Computed values

Q: What does RPBE//rev-vdW-DF2 give for the reaction Ru(chd)* + O* → Ru* + cyclo[CH(O)CH2CH2CHCHCH]* on Ru(10-11) (chd: 1,3-cyclohexadiene) (remark: this method puts whole depositions too far uphill)?
A: The ΔrE for separately adsorbed species is 0.92 eV.

Q: What does HISS + transition-state theory with r²SCAN prefactors give for interstitial H in amorphous In-Sn-Zn oxide (In:Sn:Zn = 3:1:2) (145-atom sample no. 4) (remark: a learned potential made the glass; the activation energy is too high, to judge by measurements)?
A: The activation energy for defect diffusion (charge +1, 100–400 °C) is 1.07 eV and the log10 of the Arrhenius prefactor of the diffusivity in cm²/s for charge +1 between 100 and 400 °C is -2.1.

Task: estimate the DD-r²SCAN result for interstitial H in BN [F-43m] (in its lowest form at each charge) (remark: not checked against measurements).
Answer: (+1/0) CTL above the VBM 4.35 eV, rate of change with pressure of ET − EV for the (+1/0) level 7 meV/GPa and pressure coefficient of EC − ε(+1/0) -3 meV/GPa

Task: estimate the DFT-LDA result for a rutile TiO2 supercell (8 formula units) containing 1 oxygen vacancy and 2 Al substituting for Ti (lowest arrangement found, (001) film at +2% biaxial strain, space group Cm, the ideal rutile cell's axes a ≤ b, single domain at 0 K and fixed strain) (remark: the same calculation in r2SCAN+rVV10 missed its lab check; undoped rutile TiO2 comes out much too soft).
Answer: mean static dielectric constant ε0 44.1, static dielectric constant perpendicular to the film 74.1, static dielectric constant ε0 in the a direction 29.0, static permittivity in the b direction 29.0 and static permittivity parallel to the c axis 74.2